Simulation summary

We ran r²SCAN on tetragonal Sr$_7$LaTi$_6$V$_2$N$_{16}$ in #99 and found that its shear modulus is 44 GPa and its elastic modulus (E) is 118 GPa.

When rhombohedral Mg$_3$IrO$_6$ in #148 is calculated with r²SCAN, the shear modulus is 82 GPa and the elastic modulus (E) is 209 GPa.

When monoclinic CaCePaO$_5$F in #8 is calculated with r²SCAN, the shear modulus is 68 GPa and the elastic modulus (E) is 179 GPa.

We ran r²SCAN on NbMnP in Pnma and found that its shear modulus is 119 GPa and its elastic modulus (E) is 293 GPa.

We ran r2SCAN+U on orthorhombic CaMgFe$_2$O$_5$ in #63 and found that its shear modulus is 94 GPa and its elastic modulus (E) is 238 GPa.

We ran r²SCAN on cubic Nb$_{12}$WMn$_3$ in #202 and found that its shear modulus is 76 GPa and its elastic modulus (E) is 197 GPa.

When tetragonal W$_2$ReBe$_4$B$_4$ in #139 is calculated with r²SCAN, the shear modulus is 155 GPa and the elastic modulus (E) is 387 GPa.

When tetragonal PdCu$_4$ in #84 is calculated with r²SCAN, the shear modulus is 52 GPa and the elastic modulus (E) is 142 GPa.

When trigonal Nb$_2$V$_4$O$_9$ in #165 is calculated with r²SCAN, the shear modulus is 64 GPa and the elastic modulus (E) is 172 GPa.

When hexagonal potassium cyanide (KCN) in #186 is calculated with r²SCAN, the shear modulus is 1 GPa and the elastic modulus (E) is 4 GPa.

We ran r²SCAN on monoclinic Hf$_8$C$_2$N$_3$ in #12 and found that its shear modulus is 111 GPa and its elastic modulus (E) is 282 GPa.

We ran r2SCAN+U+rVV10 on orthorhombic (H$_3$O)Fe(AsF$_6$)$_2$F in #62 and found that its shear modulus is 13 GPa and its elastic modulus (E) is 33 GPa.

We ran r²SCAN on TiMoC2 in R-3m and found that its shear modulus is 219 GPa and its elastic modulus (E) is 531 GPa.

We ran GGA-PBEsol on Ba2Ti5O9 in P4/mmm and found that its shear modulus is 86 GPa and its elastic modulus (E) is 224 GPa.

When orthorhombic CuBSeS in #24 is calculated with r²SCAN, the shear modulus is 60 GPa and the elastic modulus (E) is 151 GPa.

When cubic ScZr$_4$Ti$_3$Fe$_{16}$ in #215 is calculated with GGA-PBEsol, the shear modulus is 75 GPa and the elastic modulus (E) is 196 GPa.

When trigonal Al$_2$IrO$_6$ in #163 is calculated with r²SCAN, the shear modulus is 125 GPa and the elastic modulus (E) is 315 GPa.

When cubic Ti$_8$VCr$_3$Sn$_4$ in #215 is calculated with r²SCAN, the shear modulus is 54 GPa and the elastic modulus (E) is 139 GPa.

We ran r²SCAN on orthorhombic ScPtZn$_2$ in #59 and found that its shear modulus is 47 GPa and its elastic modulus (E) is 125 GPa.

When monoclinic Ba$_5$YO$_6$ in #12 is calculated with r²SCAN, the shear modulus is 42 GPa and the elastic modulus (E) is 107 GPa.

When orthorhombic K$_2$CuMn$_2$(SH)S$_3$ in #39 is calculated with r²SCAN, the shear modulus is 15 GPa and the elastic modulus (E) is 39 GPa.

When tetragonal ordered ZnTe$_{0.5}$Se$_{0.5}$ in #122 is calculated with r2SCAN+rVV10, the shear modulus is 27 GPa and the elastic modulus (E) is 71 GPa.

When triclinic Fe$_3$V$_2$O$_8$ in #2 is calculated with r2SCAN+U, the shear modulus is 81 GPa and the elastic modulus (E) is 213 GPa.

When Co2PdPtGe2 in P21/m is calculated with r²SCAN, the shear modulus is 54 GPa and the elastic modulus (E) is 147 GPa.